Calculated properties

Li2ScSbS4 in P2/m; DFT-PBEsol; theoretical electronic band gap: 0.97 eV
Mo3TaTi2 in P3m1, trigonal; HSEsol; theoretical electronic band gap: 0.00 eV
SrCaScAgTe4 in P2/m; MN15-L; theoretical electronic band gap: 0.60 eV
NbMnCdZnO6 in P1, triclinic; r²SCANh; theoretical electronic band gap: 1.99 eV
RbSb in P212121, orthorhombic; hybrid DFT (HSE06); theoretical electronic band gap: 1.09 eV; vs measured: band gap = 0.88 eV
In2AgNi2 in P3m1, trigonal, (11-20) face, 4.3-Å-thick slab; DFT-PBEsol; theoretical electronic band gap: 0.00 eV
CoFe2Mn in Pmm2, orthorhombic, (110) face, 5.7-Å-thick slab; hybrid DFT (HSE06); theoretical electronic band gap: 0.00 eV
Nb5Ta2, (0001)-oriented slab, approximately 13 Å thick, {111} in cubic notation, with molybdenum replacing the outermost tantalum; WC; theoretical electronic band gap: 0.00 eV
Zr2TiNb2N5 in I4mm, (110) surface, 4.4 Å film; hybrid DFT (HSE06); theoretical electronic band gap: 0.00 eV
ScZrZn2 in Cmcm; DFT (LDA); theoretical electronic band gap: 0.00 eV
SnPt2O6 in C2/m, sheet, 1 layer; HSE06+D3; theoretical electronic band gap: 3.50 eV
Co2SrN2 in I4/mcm, tetragonal; HISS; theoretical electronic band gap: 0.00 eV
InPdCa4 in C2/c, monoclinic, (100) face, 8.5-Å-thick slab; hybrid DFT (HSE06); theoretical electronic band gap: 0.00 eV
Ba2CuO4 in I4/mmm, (001) surface, 12.8 Å film; hybrid DFT (HSE06); theoretical electronic band gap: 0.00 eV
Bi2CdSr2 in Cmc21, orthorhombic; B3PW91; theoretical electronic band gap: 0.70 eV
Sn2CuCo in P-6m2, hexagonal, (11-20) face, 6.0-Å-thick slab; hybrid DFT (HSE06); theoretical electronic band gap: 0.00 eV